DFT (r2SCAN) gives an O atom (neighbours Ga at 1.90 Å (which has 4 O), Zn at 1.97 Å (4 O), Zn at 2.02 Å (4 O), Zn at 2.09 Å (4 O); 1.88 Å from the defect) at an O vacancy (charge +2; the missing O was bonded to 1 Ga and 2 Zn; nearest metals Zn at 1.8 Å, Ga at 2.4 Å, Zn at 2.5 Å, Zn at 2.7 Å and Ga at 2.8 Å) in amorphous 1:3:6 indium-gallium-zinc oxide (remark: not checked against measurements; a learned potential made the glass; includes a lasting rearrangement of the glass; without the cell's charged background, about 0.2 eV higher per unit of positive charge; with the core hole its sign may differ) a ΔEB(O 1s, initial state) with respect to the pristine-film O average of 1.20 eV and an O 1s binding energy shift in the initial-state approximation, relative to the same atom without the defect of 0.96 eV.
DFT (r2SCAN) predicts that an O atom (bonded to 3 Ga; 2.77 Å from the defect) at interstitial H (charge +1; as a hydroxyl; nearest metals Ga at 2.2 Å, Ga at 2.4 Å, Ga at 2.5 Å, In at 2.9 Å and Ga at 3.3 Å) in amorphous In-Ga mixed oxide with a molar In-to-Ga ratio of 1:2 (remark: not checked against measurements; a learned potential made the glass; without the cell's charged background, about 0.2 eV higher per unit of positive charge; with the core hole its sign may differ) has a ΔEB(O 1s, initial state) with respect to the pristine-film O average of 0.51 eV and an O 1s binding energy shift in the initial-state approximation, relative to the same atom without the defect of 0.27 eV.
DFT (r2SCAN) gives an O atom (bonded to 2 In and 2 Zn; 3.81 Å from the defect) at interstitial H (charge +1; as a hydroxyl; nearest metals Zn at 2.4 Å, Zn at 2.4 Å, Zn at 2.6 Å, In at 2.6 Å and In at 2.9 Å) in amorphous In-Zn oxide (In:Zn = 1:3) (remark: not checked against measurements; a learned potential made the glass; without the cell's charged background, about 0.2 eV higher per unit of positive charge; with the core hole its sign may differ) a ΔEB(O 1s, initial state) with respect to the pristine-film O average of 0.03 eV and an O 1s binding energy shift in the initial-state approximation, relative to the same atom without the defect of 0.02 eV.
DFT (r2SCAN) gives an O atom (bonded to 3 In; 1.84 Å from the defect) at interstitial H (charge +1; as a hydroxyl; nearest metals In at 2.5 Å, In at 2.6 Å, In at 2.7 Å, In at 2.7 Å and Ga at 3.2 Å) in amorphous In-Ga mixed oxide with a molar In-to-Ga ratio of 2:1 (remark: not checked against measurements; a learned potential made the glass; without the cell's charged background, about 0.2 eV higher per unit of positive charge; with the core hole its sign may differ) a ΔEB(O 1s, initial state) with respect to the pristine-film O average of -0.47 eV and an O 1s binding energy shift in the initial-state approximation, relative to the same atom without the defect of 0.22 eV.
DFT (r2SCAN) predicts that an O atom (bonded to 4 Zn; 3.15 Å from the defect) at interstitial H (charge -1; as a hydroxyl; nearest metals Zn at 2.4 Å, Zn at 2.4 Å, Zn at 2.4 Å, Zn at 2.7 Å and Ga at 2.9 Å) in amorphous Ga-Zn oxide (Ga:Zn = 1:2) (remark: not checked against measurements; a learned potential made the glass; it may ionize in a larger cell; metals trap two of the electrons, and in HSE06 such forms are almost never as stable as charge +1; includes a lasting rearrangement of the glass; without the cell's charged background, about 0.2 eV higher per unit of positive charge; with the core hole its sign may differ) has a ΔEB(O 1s, initial state) with respect to the pristine-film O average of -0.26 eV and an O 1s binding energy shift in the initial-state approximation, relative to the same atom without the defect of -0.44 eV.
DFT (r2SCAN) predicts that an O atom (bonded to 4 In; 2.92 Å from the defect) at an O vacancy with one H 4.2 Å away (charge -1; as H on metal; the missing O was bonded to 1 In and 2 Ga; the metals nearest to the vacant site are Zn at 1.7 Å, In at 1.8 Å, In at 2.3 Å, In at 2.4 Å and Ga at 3.5 Å) in amorphous 4:1:1 indium-gallium-zinc oxide (remark: not checked against measurements; a learned potential made the glass; metals trap two of the electrons, and in HSE06 such forms are almost never as stable as charge +1; without the cell's charged background, about 0.2 eV higher per unit of positive charge; with the core hole its sign may differ) has a ΔEB(O 1s, initial state) with respect to the pristine-film O average of 0.10 eV and an O 1s binding energy shift in the initial-state approximation, relative to the same atom without the defect of -0.08 eV.
DFT (r2SCAN) gives an O atom (bonded to 1 Ga and 3 Zn; to 1 Ga and 2 Zn without the defect; 3.87 Å from the defect) at an O vacancy holding one H (charge +1; as H on metal; the missing O was bonded to 1 Ga and 3 Zn; nearest metals Ga at 1.8 Å, Zn at 2.1 Å, Zn at 2.6 Å, Zn at 2.8 Å and Ga at 3.2 Å) in amorphous Ga-Zn mixed oxide with a molar Ga-to-Zn ratio of 1:5 (remark: not checked against measurements; a learned potential made the glass; without the cell's charged background, about 0.2 eV higher per unit of positive charge; with the core hole its sign may differ) a ΔEB(O 1s, initial state) with respect to the pristine-film O average of 0.19 eV and an O 1s binding energy shift in the initial-state approximation, relative to the same atom without the defect of 0.36 eV.
DFT (r2SCAN) gives an O atom (bonded to 1 Ga and 2 Zn; to 2 Ga and 2 Zn without the defect; 2.00 Å from the defect) at an O vacancy with one H 2.3 Å away (charge +1; as H on metal; the missing O was bonded to 1 In, 1 Ga and 2 Zn; the metals nearest to the vacant site are Ga at 2.0 Å, Zn at 2.2 Å, Zn at 2.4 Å, In at 3.0 Å and Ga at 3.1 Å) in amorphous InGaZnO4 (remark: not checked against measurements; a learned potential made the glass; without the cell's charged background, about 0.2 eV higher per unit of positive charge; with the core hole its sign may differ) a ΔEB(O 1s, initial state) with respect to the pristine-film O average of -0.35 eV and an O 1s binding energy shift in the initial-state approximation, relative to the same atom without the defect of -0.19 eV.
DFT (r2SCAN) gives an O atom (bonded to 1 In, 1 Ga and 1 Zn; 3.28 Å from the defect) at an O vacancy holding one H (charge +1; as H on metal; the missing O was bonded to 2 In and 2 Ga; nearest metals Ga at 1.9 Å, In at 2.3 Å, Ga at 2.5 Å, In at 2.8 Å and Ga at 3.6 Å) in amorphous 2:3:1 indium-gallium-zinc oxide (remark: not checked against measurements; a learned potential made the glass; without the cell's charged background, about 0.2 eV higher per unit of positive charge; with the core hole its sign may differ) a ΔEB(O 1s, initial state) with respect to the pristine-film O average of -0.66 eV and an O 1s binding energy shift in the initial-state approximation, relative to the same atom without the defect of 0.08 eV.
DFT (r2SCAN) gives an O atom (bonded to 3 In and 1 Zn; 3.04 Å from the defect) at interstitial H (charge +1; as a hydroxyl; nearest metals In at 2.6 Å, In at 2.7 Å, In at 2.7 Å, In at 2.8 Å and In at 2.9 Å) in amorphous In-Zn mixed oxide with a molar In-to-Zn ratio of 1:1 (remark: not checked against measurements; a learned potential made the glass; without the cell's charged background, about 0.2 eV higher per unit of positive charge; with the core hole its sign may differ) a ΔEB(O 1s, initial state) with respect to the pristine-film O average of 0.13 eV and an O 1s binding energy shift in the initial-state approximation, relative to the same atom without the defect of -0.03 eV.
DFT (r2SCAN) gives an O atom (bonded to 4 In; 3.13 Å from the defect) at interstitial H (charge +1; as a hydroxyl; nearest metals In at 2.6 Å, In at 2.7 Å, In at 2.8 Å, In at 2.9 Å and In at 2.9 Å) in a-In2O3 (remark: not checked against measurements; a learned potential made the glass; without the cell's charged background, about 0.2 eV higher per unit of positive charge; with the core hole its sign may differ) a ΔEB(O 1s, initial state) with respect to the pristine-film O average of 0.27 eV and an O 1s binding energy shift in the initial-state approximation, relative to the same atom without the defect of 0.14 eV.
DFT (r2SCAN) predicts that an O atom (bonded to 2 Ga and 1 Zn; 2.93 Å from the defect) at an O vacancy (charge 0; the missing O was bonded to 3 Ga; nearest metals Ga at 1.4 Å, Ga at 1.9 Å, Ga at 2.7 Å, Zn at 3.2 Å and Ga at 3.5 Å) in amorphous Ga-Zn mixed oxide with a molar Ga-to-Zn ratio of 2:1 (remark: not checked against measurements; a learned potential made the glass; with the core hole its sign may differ) has a ΔEB(O 1s, initial state) with respect to the pristine-film O average of 0.04 eV and an O 1s binding energy shift in the initial-state approximation, relative to the same atom without the defect of -0.07 eV.
DFT (r2SCAN) predicts that an O atom (bonded to 2 Ga and 1 Zn; to 2 Ga and 2 Zn without the defect; 3.11 Å from the defect) at interstitial H (charge +1; as a hydroxyl; nearest metals Ga at 2.4 Å, Zn at 2.6 Å, Zn at 2.9 Å, Ga at 3.2 Å and Zn at 3.2 Å) in amorphous Ga-Zn oxide (Ga:Zn = 1:1) (remark: not checked against measurements; a learned potential made the glass; includes a lasting rearrangement of the glass; without the cell's charged background, about 0.2 eV higher per unit of positive charge; with the core hole its sign may differ) has a ΔEB(O 1s, initial state) with respect to the pristine-film O average of 0.05 eV and an O 1s binding energy shift in the initial-state approximation, relative to the same atom without the defect of -0.05 eV.
DFT (r2SCAN) gives an O atom (bonded to 4 In; 2.81 Å from the defect) at an O vacancy (charge +2; the missing O was bonded to 3 In; nearest metals In at 2.3 Å, In at 2.3 Å, In at 2.4 Å, Zn at 3.1 Å and In at 3.6 Å) in amorphous In-Zn mixed oxide with a molar In-to-Zn ratio of 2:1 (remark: not checked against measurements; a learned potential made the glass; without the cell's charged background, about 0.2 eV higher per unit of positive charge; with the core hole its sign may differ) a ΔEB(O 1s, initial state) with respect to the pristine-film O average of 0.76 eV and an O 1s binding energy shift in the initial-state approximation, relative to the same atom without the defect of 0.28 eV.
DFT (r2SCAN) predicts that an O atom (bonded to 1 In and 3 Zn; 2.92 Å from the defect) at an O vacancy with one H 4.3 Å away (charge -1; as H on metal; the missing O was bonded to 2 In and 2 Zn; the metals nearest to the vacant site are In at 1.7 Å, Zn at 1.9 Å, Zn at 2.0 Å, Zn at 2.6 Å and Zn at 3.3 Å) in amorphous 1:1:2 indium-gallium-zinc oxide (remark: not checked against measurements; a learned potential made the glass; it may ionize in a larger cell; metals trap two of the electrons, and in HSE06 such forms are almost never as stable as charge +1; includes a lasting rearrangement of the glass; without the cell's charged background, about 0.2 eV higher per unit of positive charge; with the core hole its sign may differ) has a ΔEB(O 1s, initial state) with respect to the pristine-film O average of 0.07 eV and an O 1s binding energy shift in the initial-state approximation, relative to the same atom without the defect of -0.01 eV.
DFT (r2SCAN) predicts that an O atom (neighbours Zn at 1.92 Å (which has 4 O), Zn at 2.00 Å (4 O), In at 2.05 Å (6 O)) in amorphous In-Ga-Zn oxide (In:Ga:Zn = 2:1:2) (defect-free, quenched sample 7) (remark: not checked against measurements; a learned potential made the glass) has a ΔEB(O 1s, initial state) with respect to the pristine-film O average of -0.50 eV.
DFT (r2SCAN) predicts that an O atom (bonded to 1 In, 1 Ga and 1 Zn; 3.37 Å from the defect) at interstitial H (charge -1; as a hydroxyl; nearest metals Zn at 2.3 Å, In at 2.4 Å, In at 2.5 Å, In at 3.0 Å and In at 3.2 Å) in amorphous In-Ga-Zn oxide (In:Ga:Zn = 3:1:1) (remark: not checked against measurements; a learned potential made the glass; it may ionize in a larger cell; metals trap two of the electrons, and in HSE06 such forms are almost never as stable as charge +1; without the cell's charged background, about 0.2 eV higher per unit of positive charge; with the core hole its sign may differ) has a ΔEB(O 1s, initial state) with respect to the pristine-film O average of -0.27 eV and an O 1s binding energy shift in the initial-state approximation, relative to the same atom without the defect of -0.10 eV.
DFT (r2SCAN) predicts that an O atom (bonded to 1 In and 2 Ga; 3.32 Å from the defect) at interstitial H (charge -1; as a hydroxyl; nearest metals In at 2.4 Å, Ga at 2.4 Å, Ga at 2.5 Å, Ga at 2.8 Å and Ga at 3.1 Å) in amorphous In-Ga mixed oxide with a molar In-to-Ga ratio of 1:1 (remark: not checked against measurements; a learned potential made the glass; it may ionize in a larger cell; metals trap two of the electrons, and in HSE06 such forms are almost never as stable as charge +1; without the cell's charged background, about 0.2 eV higher per unit of positive charge; with the core hole its sign may differ) has a ΔEB(O 1s, initial state) with respect to the pristine-film O average of -0.11 eV and an O 1s binding energy shift in the initial-state approximation, relative to the same atom without the defect of -0.58 eV.
DFT (r2SCAN) gives an O atom (bonded to 1 In and 3 Zn; 3.17 Å from the defect) at an O vacancy holding one H (charge +1; as H on metal; the missing O was bonded to 3 In and 1 Zn; nearest metals In at 2.0 Å, In at 2.1 Å, Zn at 2.5 Å, In at 2.6 Å and Zn at 3.2 Å) in amorphous 2:1:3 indium-gallium-zinc oxide (remark: not checked against measurements; a learned potential made the glass; without the cell's charged background, about 0.2 eV higher per unit of positive charge; with the core hole its sign may differ) a ΔEB(O 1s, initial state) with respect to the pristine-film O average of -0.01 eV and an O 1s binding energy shift in the initial-state approximation, relative to the same atom without the defect of 0.13 eV.
DFT (r2SCAN) gives an O atom (bonded to 4 In; 2.54 Å from the defect) at an O vacancy (charge 0; the missing O was bonded to 4 In; nearest metals In at 1.7 Å, In at 2.0 Å, In at 2.5 Å, In at 2.9 Å and Zn at 3.7 Å) in amorphous In-Ga-Zn oxide (In:Ga:Zn = 10:1:1) (remark: not checked against measurements; a learned potential made the glass; with the core hole its sign may differ) a ΔEB(O 1s, initial state) with respect to the pristine-film O average of 0.31 eV and an O 1s binding energy shift in the initial-state approximation, relative to the same atom without the defect of 0.20 eV.
DFT (r2SCAN) predicts that an O atom (bonded to 3 In and 1 Zn; 2.98 Å from the defect) at an O vacancy (charge +2; the missing O was bonded to 1 In and 2 Ga; nearest metals Ga at 1.7 Å, In at 2.3 Å, Ga at 2.9 Å, Ga at 3.0 Å and In at 3.5 Å) in amorphous 3:2:1 indium-gallium-zinc oxide (remark: not checked against measurements; a learned potential made the glass; without the cell's charged background, about 0.2 eV higher per unit of positive charge; with the core hole its sign may differ) has a ΔEB(O 1s, initial state) with respect to the pristine-film O average of 0.79 eV and an O 1s binding energy shift in the initial-state approximation, relative to the same atom without the defect of 0.21 eV.
DFT (r2SCAN) predicts that an O atom (bonded to 2 In and 1 Zn; to 3 In and 1 Zn without the defect; 3.76 Å from the defect) at interstitial H (charge -1; as a hydroxyl; nearest metals In at 2.6 Å, In at 2.6 Å, Ga at 2.7 Å, Ga at 2.8 Å and Ga at 3.0 Å) in amorphous In-Ga-Zn oxide (In:Ga:Zn = 1:2:1) (remark: not checked against measurements; a learned potential made the glass; metals trap two of the electrons, and in HSE06 such forms are almost never as stable as charge +1; includes a lasting rearrangement of the glass; without the cell's charged background, about 0.2 eV higher per unit of positive charge; with the core hole its sign may differ) has a ΔEB(O 1s, initial state) with respect to the pristine-film O average of -0.59 eV and an O 1s binding energy shift in the initial-state approximation, relative to the same atom without the defect of -0.16 eV.
DFT (r2SCAN) gives an O atom (bonded to 3 Ga; 3.78 Å from the defect) at interstitial H (charge +1; as a hydroxyl; nearest metals Ga at 2.3 Å, Zn at 2.4 Å, Zn at 2.4 Å, Ga at 2.7 Å and Ga at 3.0 Å) in amorphous In-Ga-Zn oxide (In:Ga:Zn = 1:4:1) (remark: not checked against measurements; a learned potential made the glass; without the cell's charged background, about 0.2 eV higher per unit of positive charge; with the core hole its sign may differ) a ΔEB(O 1s, initial state) with respect to the pristine-film O average of 0.85 eV and an O 1s binding energy shift in the initial-state approximation, relative to the same atom without the defect of 0.52 eV.
DFT (r2SCAN) gives an O atom (bonded to 3 In; 2.44 Å from the defect) at interstitial H (charge +1; as a hydroxyl; nearest metals Ga at 2.4 Å, In at 2.6 Å, In at 2.7 Å, In at 3.4 Å and In at 3.6 Å) in amorphous In-Ga mixed oxide with a molar In-to-Ga ratio of 3:1 (remark: not checked against measurements; a learned potential made the glass; without the cell's charged background, about 0.2 eV higher per unit of positive charge; with the core hole its sign may differ) a ΔEB(O 1s, initial state) with respect to the pristine-film O average of -0.16 eV and an O 1s binding energy shift in the initial-state approximation, relative to the same atom without the defect of 0.28 eV.
DFT (r2SCAN) predicts that an O atom (bonded to 1 In and 3 Zn; 3.10 Å from the defect) at interstitial H (charge -1; as H on metal; nearest metals Zn at 1.6 Å, In at 2.0 Å, Zn at 2.4 Å, Zn at 2.6 Å and Zn at 3.2 Å) in amorphous 5:1:6 indium-gallium-zinc oxide (remark: not checked against measurements; a learned potential made the glass; usually not the lowest form at this charge; includes a lasting rearrangement of the glass; without the cell's charged background, about 0.2 eV higher per unit of positive charge; with the core hole its sign may differ) has a ΔEB(O 1s, initial state) with respect to the pristine-film O average of -0.06 eV and an O 1s binding energy shift in the initial-state approximation, relative to the same atom without the defect of 0.39 eV.
DFT (r2SCAN) predicts that an O atom (bonded to 1 In and 3 Zn; 3.32 Å from the defect) at an O vacancy holding one H (charge -1; as H on metal; the missing O was bonded to 2 In and 2 Zn; nearest metals Zn at 1.9 Å, In at 1.9 Å, Zn at 2.4 Å, In at 2.6 Å and Zn at 3.0 Å) in amorphous In-Zn mixed oxide with a molar In-to-Zn ratio of 1:2 (remark: not checked against measurements; a learned potential made the glass; it may ionize in a larger cell; metals trap two of the electrons, and in HSE06 such forms are almost never as stable as charge +1; without the cell's charged background, about 0.2 eV higher per unit of positive charge; with the core hole its sign may differ) has a ΔEB(O 1s, initial state) with respect to the pristine-film O average of 0.10 eV and an O 1s binding energy shift in the initial-state approximation, relative to the same atom without the defect of 0.05 eV.
DFT (r2SCAN) gives an O atom (bonded to 3 Ga; 3.24 Å from the defect) at an O vacancy (charge +2; the missing O was bonded to 3 Ga; nearest metals Ga at 2.4 Å, Ga at 2.5 Å, Ga at 2.7 Å, Ga at 3.1 Å and Ga at 3.7 Å) in a-Ga2O3 (remark: not checked against measurements; a learned potential made the glass; includes a lasting rearrangement of the glass; without the cell's charged background, about 0.2 eV higher per unit of positive charge; with the core hole its sign may differ) a ΔEB(O 1s, initial state) with respect to the pristine-film O average of 0.75 eV and an O 1s binding energy shift in the initial-state approximation, relative to the same atom without the defect of 0.33 eV.
DFT (r2SCAN) gives an O atom (bonded to 3 In; 3.08 Å from the defect) at an O vacancy (charge 0; the missing O was bonded to 2 In and 2 Zn; nearest metals In at 1.6 Å, Zn at 1.9 Å, In at 2.2 Å, Zn at 2.7 Å and In at 3.8 Å) in amorphous In-Zn mixed oxide with a molar In-to-Zn ratio of 5:1 (remark: not checked against measurements; a learned potential made the glass; it may ionize in a larger cell; with the core hole its sign may differ) a ΔEB(O 1s, initial state) with respect to the pristine-film O average of -0.24 eV and an O 1s binding energy shift in the initial-state approximation, relative to the same atom without the defect of 0.25 eV.
DFT (r2SCAN) gives an O atom (bonded to 2 Ga and 2 Zn; 3.63 Å from the defect) at interstitial H (charge +1; as a hydroxyl; nearest metals Ga at 2.4 Å, Ga at 2.6 Å, Ga at 2.8 Å, In at 3.1 Å and Zn at 3.1 Å) in amorphous 2:1:1 indium-gallium-zinc oxide (remark: not checked against measurements; a learned potential made the glass; without the cell's charged background, about 0.2 eV higher per unit of positive charge; with the core hole its sign may differ) a ΔEB(O 1s, initial state) with respect to the pristine-film O average of 0.49 eV and an O 1s binding energy shift in the initial-state approximation, relative to the same atom without the defect of 0.00 eV.
DFT (r2SCAN) predicts that an O atom (bonded to 1 In and 3 Zn; 3.79 Å from the defect) at interstitial H (charge -1; as a hydroxyl; nearest metals Zn at 2.5 Å, Zn at 2.5 Å, Zn at 2.5 Å, Zn at 2.6 Å and Zn at 3.1 Å) in amorphous In-Zn mixed oxide with a molar In-to-Zn ratio of 1:5 (remark: not checked against measurements; a learned potential made the glass; it may ionize in a larger cell; metals trap two of the electrons, and in HSE06 such forms are almost never as stable as charge +1; without the cell's charged background, about 0.2 eV higher per unit of positive charge; with the core hole its sign may differ) has a ΔEB(O 1s, initial state) with respect to the pristine-film O average of -0.50 eV and an O 1s binding energy shift in the initial-state approximation, relative to the same atom without the defect of -0.08 eV.
DFT (r2SCAN) predicts that an O atom (bonded to 2 In and 1 Ga; 2.63 Å from the defect) at interstitial H (charge -1; as H on metal; nearest metals Ga at 1.7 Å, In at 1.8 Å, Ga at 2.3 Å, In at 2.8 Å and Ga at 3.6 Å) in amorphous In-Ga mixed oxide with a molar In-to-Ga ratio of 1:5 (remark: not checked against measurements; a learned potential made the glass; usually not the lowest form at this charge; without the cell's charged background, about 0.2 eV higher per unit of positive charge; with the core hole its sign may differ) has a ΔEB(O 1s, initial state) with respect to the pristine-film O average of -0.73 eV and an O 1s binding energy shift in the initial-state approximation, relative to the same atom without the defect of -0.09 eV.